Computed values

W4Mo3Cr (P4/mmm) | r2SCAN | mean net atomic charge of W from Bader analysis: -0.10 e | mean net atomic charge of Mo from Bader analysis: 0.04 e | mean net atomic charge of Cr from Bader analysis: 0.28 e
NiPdNbTe3 (P21/m, monoclinic) | r2SCAN+rVV10 | mean net atomic charge of Ni from Bader analysis: -0.23 e | mean net atomic charge of Pd from Bader analysis: -0.31 e | mean net atomic charge of Nb from Bader analysis: 1.31 e | mean net atomic charge of Te from Bader analysis: -0.26 e
La2MgAu4Ga3 (P-4m2, tetragonal) | r2SCAN | mean net atomic charge of La from Bader analysis: 1.63 e | mean net atomic charge of Mg from Bader analysis: 1.52 e | mean net atomic charge of Au from Bader analysis: -1.37 e | mean net atomic charge of Ga from Bader analysis: 0.22 e
KZnPuBr6 (P-31c, trigonal) | r2SCAN+U | mean net atomic charge of K from Bader analysis: 0.87 e | mean net atomic charge of Zn from Bader analysis: 1.11 e | mean net atomic charge of Pu from Bader analysis: 1.96 e | mean net atomic charge of Br from Bader analysis: -0.66 e
Cs2AsBr5 (I4mm) | r2SCAN+rVV10 | mean net atomic charge of Cs from Bader analysis: 0.85 e | mean net atomic charge of As from Bader analysis: 1.03 e | mean net atomic charge of Br from Bader analysis: -0.55 e
AgHg3SbO6 (R-3c, rhombohedral) | r2SCAN | mean net atomic charge of Ag from Bader analysis: 0.66 e | mean net atomic charge of Hg from Bader analysis: 1.01 e | mean net atomic charge of Sb from Bader analysis: 2.99 e | mean net atomic charge of O from Bader analysis: -1.11 e
CaNb2O4 (Pbcm, orthorhombic) | r2SCAN | mean net atomic charge of Ca from Bader analysis: 1.60 e | mean net atomic charge of Nb from Bader analysis: 1.80 e | mean net atomic charge of O from Bader analysis: -1.30 e
DyRhGe2 (Immm, orthorhombic) | r2SCAN | mean net atomic charge of Dy from Bader analysis: 1.63 e | mean net atomic charge of Rh from Bader analysis: -1.03 e | mean net atomic charge of Ge from Bader analysis: -0.30 e
Sc3NiC4 (Immm, orthorhombic) | r2SCAN | mean net atomic charge of Sc from Bader analysis: 1.67 e | mean net atomic charge of Ni from Bader analysis: 0.07 e | mean net atomic charge of C from Bader analysis: -1.27 e
SrCu (P63/mmc, hexagonal) | r2SCAN+rVV10 | mean net atomic charge of Sr from Bader analysis: 0.90 e | mean net atomic charge of Cu from Bader analysis: -0.90 e
SrCuZn2 (R-3m, rhombohedral) | r2SCAN | mean net atomic charge of Sr from Bader analysis: 1.34 e | mean net atomic charge of Cu from Bader analysis: -0.58 e | mean net atomic charge of Zn from Bader analysis: -0.38 e
C24H24Cl6Sb (P-1) | r2SCAN+rVV10 | mean net atomic charge of C from Bader analysis: -0.02 e | mean net atomic charge of Sb from Bader analysis: 2.38 e | mean net atomic charge of H from Bader analysis: 0.06 e | mean net atomic charge of Cl from Bader analysis: -0.54 e
Be3Mn4Si3O12Se (P-43n, cubic) | r2SCAN+U | mean net atomic charge of Be from Bader analysis: 1.77 e | mean net atomic charge of Mn from Bader analysis: 1.46 e | mean net atomic charge of Si from Bader analysis: 3.32 e | mean net atomic charge of O from Bader analysis: -1.66 e | mean net atomic charge of Se from Bader analysis: -1.21 e
K7AuH5 (Cmcm, orthorhombic) | r2SCAN+rVV10 | mean net atomic charge of K from Bader analysis: 0.74 e | mean net atomic charge of Au from Bader analysis: -1.24 e | mean net atomic charge of H from Bader analysis: -0.79 e
Sr2LaIn2Sb4 (C2/m, monoclinic) | r2SCAN+rVV10 | mean net atomic charge of Sr from Bader analysis: 1.43 e | mean net atomic charge of La from Bader analysis: 1.51 e | mean net atomic charge of In from Bader analysis: 0.26 e | mean net atomic charge of Sb from Bader analysis: -1.22 e
Ti2TaNbC4 (P2/m, monoclinic) | r2SCAN | mean net atomic charge of Ti from Bader analysis: 1.78 e | mean net atomic charge of Ta from Bader analysis: 2.04 e | mean net atomic charge of Nb from Bader analysis: 1.88 e | mean net atomic charge of C from Bader analysis: -1.87 e
Ni12Pd2Si7 (P-6, hexagonal) | r2SCAN | mean net atomic charge of Ni from Bader analysis: -0.24 e | mean net atomic charge of Pd from Bader analysis: -0.31 e | mean net atomic charge of Si from Bader analysis: 0.51 e
ScTiBe2Si2 (P-3m1, trigonal) | r2SCAN | mean net atomic charge of Sc from Bader analysis: 1.52 e | mean net atomic charge of Ti from Bader analysis: 1.35 e | mean net atomic charge of Be from Bader analysis: 1.28 e | mean net atomic charge of Si from Bader analysis: -2.71 e
PbGa2UBr8 (P2/m, monoclinic) | r2SCAN+U | mean net atomic charge of Pb from Bader analysis: 1.23 e | mean net atomic charge of Ga from Bader analysis: 0.71 e | mean net atomic charge of U from Bader analysis: 2.24 e | mean net atomic charge of Br from Bader analysis: -0.61 e
La2Ir (P-3m1, trigonal) | r2SCAN+rVV10 | mean net atomic charge of La from Bader analysis: 1.02 e | mean net atomic charge of Ir from Bader analysis: -2.04 e
La2NiPd3Sb4 (P-4m2) | r2SCAN | mean net atomic charge of La from Bader analysis: 1.60 e | mean net atomic charge of Ni from Bader analysis: -0.30 e | mean net atomic charge of Pd from Bader analysis: -0.76 e | mean net atomic charge of Sb from Bader analysis: -0.16 e
Ni2Cu3Zn2 (P-1) | r2SCAN | mean net atomic charge of Ni from Bader analysis: -0.17 e | mean net atomic charge of Cu from Bader analysis: -0.05 e | mean net atomic charge of Zn from Bader analysis: 0.24 e
C18H18O4 (P-1) | r2SCAN+rVV10 | mean net atomic charge of C from Bader analysis: 0.21 e | mean net atomic charge of H from Bader analysis: 0.06 e | mean net atomic charge of O from Bader analysis: -1.18 e
HfTi4N6 (Cmcm) | r2SCAN | mean net atomic charge of Hf from Bader analysis: 2.39 e | mean net atomic charge of Ti from Bader analysis: 1.97 e | mean net atomic charge of N from Bader analysis: -1.71 e